N2O on the bare nickel (111) surface, coverage 1.20 per nm², reacted: split into N2 (on Ni) and O (on Ni), 1 N-O bond opened by vdW-DF2 (remark: the same calculation in r2SCAN+rVV10 missed its lab check; other products may be lower) → reactive adsorption energy relative to the gas-phase molecule (negative = exothermic) -3.33 eV
initially bare Si(100), with buckled dimers (p(2×2)), after adding 13.5 F per nm², one impact of a neutral 25 eV Ne atom, incident along the normal, aimed at a point 0.1 Å from the highest Si atom, on a line that passes 1.30 Å from F 0.8 Å above the top and 1.50 Å from F 0.6 Å above the top, slab at 0 K by RPBE molecular dynamics (remark: not checked against measurements; one trajectory, not a mean) → KE of reflected Ne 5.69 eV, percentage of initial kinetic energy retained by the reflected neon 22.8 %
amorphous In-Ga-Zn oxide (In:Ga:Zn = 1:4:1), Ga atom (bonded to 4 O; 3.19 Å from the defect) at an O vacancy (charge 0; the missing O was bonded to 1 In and 3 Ga; nearest metals Ga at 1.5 Å, Ga at 2.0 Å, Ga at 2.4 Å, In at 2.5 Å and Ga at 3.2 Å) by r2SCAN (remark: such values missed their lab check; a learned potential made the glass) → ⁷¹Ga C_Q 16.6 MHz, asymmetry parameter of the nuclear quadrupole interaction 0.81
t-phase Hf0.75Zr0.25O2 (P42/nmc) with 12.5% Y (cation-site basis) and 3.12% compensating O vacancies (O-site basis), zero stress, one Hf21Zr7Y4O62 special quasirandom structure (SQS) by r²SCAN+rVV10 → average Bader charge per Y atom 2.26 e, average Bader charge per Hf atom 2.73 e, average Bader charge per Zr atom 2.70 e, average Bader charge per O atom -1.38 e
the reaction RhF6(g) + 3/2 Al(CH3)3(g) → Rh(s) + 3/4 Al(CH3)2F(g) + 3/4 AlF3(g) + 3 CH3F(g) by ωB97M-V with measured sublimation enthalpies (remark: this method missed its lab check) → ΔH_rxn(298 K) -12.83 eV
wurtzite AlN with Ga on 12.5% of the cation sites and Y on 12.5% of the cation sites, stress-free, one quasi-random Al36Ga6Y6N48 cell, lowest unconstrained path found for polarization reversal in 48 formula units by r²SCAN+rVV10 → V_TS per cation 23.07 Å^3, c/a ratio at the saddle point 1.616, calculated band-gap energy (at the transition state) 3.2 eV
adsorbate-free Ta(110) surface, ordered monolayer of the carboxylic acid C7H6O2 (R-COOH → RCOO* + ½ H2, R = phenyl), 4.35 molecules/nm², 2 per cell by BEEF-vdW on rev-vdW-DF2 geometries (remark: this kind of calculation missed its lab check; such changes were mostly too negative; a carboxylate has bent over, and binds through its carbon too) → overlayer-induced change in work function ΔW -1.06 eV
non-crystalline In-Ga oxide of metal composition In:Ga = 2:1, O atom (bonded to 2 In and 1 Ga; 3.54 Å from the defect) at an O vacancy (charge +2; the missing O was bonded to 1 In and 2 Ga; nearest metals Ga at 2.1 Å, In at 2.2 Å, Ga at 2.6 Å, Ga at 2.8 Å and In at 3.6 Å) by r2SCAN (remark: not checked against measurements; a learned potential made the glass; includes a lasting rearrangement of the glass; without the cell's charged background, about 0.2 eV higher per unit of positive charge; with the core hole its sign may differ) → ΔE_B(O 1s, initial state) with respect to the pristine-film O average -0.33 eV, O 1s binding energy shift in the initial-state approximation, relative to the same atom without the defect -0.07 eV